First-principles data

Formula  Symmetry  System  Theory  Remark  ²⁹Si a_iso [MHz]  ²⁹Si anisotropic HFCC A_aniso (A∥ = A_iso + 2A_aniso) [MHz]
diamond cubic Si  Fd-3m  S on Si's site next to a vacancy of Si, charge -1, spin 1/2, about Cs symmetry, nucleus: Si with 4 Si at 2.36 to 2.37 Å, 4.06 Å from the atom with the most spin, mean of 2 alike  DFT-HSE06  sensitive to the k-mesh; rough, as it's sensitive to the k-mesh; the isotropic part lacks core polarization  -16.8  -2.16
4H-silicon carbide  -  (O_C + O_C) complex, 4H polytype, charge +1, spin 1/2, on the hexagonal site of C and the hexagonal site of C, about C1 symmetry, nucleus: Si with 3 C at 1.87 to 1.88 Å, with the most spin  DFT-HSE06  this charge is never the stable one; the isotropic part lacks core polarization  -339  -48.4
beta-Si3N4  P63/m  C on Si's site next to C on Si's site, charge -1, spin 1/2, about C1 symmetry, nucleus: Si with 4 N at 1.73 to 1.78 Å, 2.99 Å from the atom with the most spin  DD-PBE0 on HSE06 geometries  this charge is never the stable one; the isotropic part lacks core polarization  -41.2  -2.70
quartz (silica)  P3_221, trigonal  (C_O + Mg_Si) complex, charge 0, spin 1, about C1 symmetry, nucleus: Si with 3 O at 1.62 Å and 1 C at 1.84 Å, 1.84 Å from the atom with the most spin  PBEsol on HSE06 geometries  the ground state is unsure; the isotropic part lacks core polarization  -27.9  -3.40